DFT results

An O atom (bonded to 1 Ga and 2 Zn; 2.44 Å from the defect) at interstitial H (charge -1; as a hydroxyl; nearest metals Zn at 2.4 Å, Zn at 2.5 Å, In at 2.6 Å, Ga at 2.9 Å and Ga at 3.3 Å) in a-In–Ga–Zn–O with cation ratio In:Ga:Zn = 2:3:1 was studied in HSE06 on r2SCAN geometries (remark: such values missed their lab check; a learned potential made the glass; metals trap two of the electrons, and in HSE06 such forms are almost never as stable as charge +1; includes a lasting rearrangement of the glass), where its ¹⁷O quadrupole coupling constant (C_Q) equals 4.39 MHz. An O atom (bonded to 1 In and 2 Ga; 2.83 Å from the defect) at interstitial H (charge +1; as a hydroxyl; nearest metals Ga at 2.2 Å, Ga at 2.5 Å, In at 2.6 Å, Ga at 2.8 Å and Ga at 3.0 Å) in amorphous In-Ga oxide (In:Ga = 1:5) was studied in HSE06 on r2SCAN geometries (remark: such values missed their lab check; a learned potential made the glass), where its ¹⁷O quadrupole coupling constant (C_Q) equals 5.76 MHz. Within HSE06 on r2SCAN geometries, an O atom (bonded to 2 In, 1 Ga and 1 Zn; 3.19 Å from the defect) at an O vacancy (charge 0; the missing O was bonded to 1 In, 2 Ga and 1 Zn; nearest metals Ga at 1.8 Å, In at 1.8 Å, Zn at 2.5 Å, Ga at 2.5 Å and Ga at 3.5 Å) in a-In–Ga–Zn–O with cation ratio In:Ga:Zn = 3:2:1 (remark: such values missed their lab check; a learned potential made the glass) is found to have a ¹⁷O quadrupole coupling constant (C_Q) of 2.57 MHz. An O atom (bonded to 3 In; 1.54 Å from the defect) at an O vacancy (charge +2; the missing O was bonded to 3 In; nearest metals In at 1.8 Å, In at 2.1 Å, In at 2.5 Å, In at 3.3 Å and Ga at 3.3 Å) in a-InGaO (In:Ga = 2:1) was studied in HSE06 on r2SCAN geometries (remark: such values missed their lab check; a learned potential made the glass; includes a lasting rearrangement of the glass), where its ¹⁷O quadrupole coupling constant (C_Q) equals 5.39 MHz.